At the r2SCAN level, the (010) surface of TiSi (Cmmm) (12.4 Å film) shows an average distance from each atom to its closest neighbor of 2.639 Å, a slab thickness between the outermost nuclei of 10.53 Å and a closest atom–atom distance of 2.638 Å.
At the r2SCAN level, TiIrP (P-62m) shows a lattice parameter a of 6.226 Å, a lattice constant c of 3.748 Å, a mass density of 10.73 g/cm3, an average distance from each atom to its closest neighbor of 2.422 Å and a closest atom–atom distance of 2.334 Å.
At the r2SCAN level, the Ca4YIn5(110) surface (P4/mmm) (10.7 Å film) shows an electron work function of 3.4 eV.
According to r2SCAN+D3(BJ)-ATM, the In3GaP2Sb2(11-20) surface (R3m) (4.3 Å film) has a VBM depth below vacuum of 5.3 eV.
According to SevenNet-0+D3(BJ) (machine-learned potential), InAl2Se3 (C2/m) has a B0 of 26 GPa.
According to r2SCAN+rVV10, the C_N defect (site 2 of 3) in Cr3N2 (C2/m) (1 in 18) has an electronic DOS in a window of about ±0.4 eV centered on the Fermi energy of 0.774 states/eV per atom.
At the SCAN+rVV10 level, the (001) surface of PtPd6Au2 (C2/m) (15.8 Å film) shows an electronic DOS in a window of about ±0.2 eV centered on the Fermi energy of 1.556 states/eV per atom.
At the HSE06 level, Hf2TiV2S10 (P-3m1) shows an electronic DOS in a window of about ±0.4 eV centered on the Fermi energy of 0.044 states/eV per atom, an electron spin polarization in an energy window around EF of 45.69 % and a maximum local spin moment of 1.164 Bohr magnetons.
At the r2SCAN+D3(BJ) level, an ultrathin sheet of Pd5SnTe2 (I4/mmm) (1 layer) (remark: doubtful) shows an electron work function of 4.5 eV.
According to SCAN+rVV10, the IrCo4(101) surface (I4/m) (8.9 Å film) has a net magnetic moment μ of 1.7 μB per atom.
According to N12, the Ta7Cr6(10-11) surface (R-3m) (4.2 Å film) (remark: doubtful: it includes the strain energy of another functional's geometry) has a surface energy of 3.4 J/m2.
At the PET-OMat-S (machine-learned potential) level, Ag3Au3Cu (Imm2) shows a B0 of 112 GPa.
At the PBEsol level, the Ba2Mg2Ga(010) surface (C2/c) (11.1 Å film) shows a surface energy of 0.6 J/m2.
At the PBEsol level, the Y_Sc defect (next to 2 Cu and 10 Ga) in Sc3Cu2Ga9 (C2/m) (1 in 6) shows an electronic DOS in a window of about ±0.4 eV centered on the Fermi energy of 0.341 states/eV per atom.
At the PBEsol level, the neutral V_Ca defect (site 2 of 2) in CaF2 (P-62m) (27-atom cell, F-rich) (remark: doubtful: the cells may differ in a second way, such as a distortion that only some of them made, so their differences needn't come from the stated change) shows a defect formation energy of 0.9 eV.
At the r2SCAN level, the (11-20) surface of Sr2LaRh (R3m) (4.1 Å film) (remark: doubtful: the cells may differ in a second way, such as a distortion that only some of them made, so their differences needn't come from the stated change) shows an electron work function of 2.4 eV.